CsTlSeO<sub>4</sub> in No. 82
functional: r2SCAN+rVV10
average volume per atom: 27.1 A^3/atom

LiCuPuSe<sub>3</sub> in No. 63
functional: r2SCAN meta-GGA
average volume per atom: 23.0 A^3/atom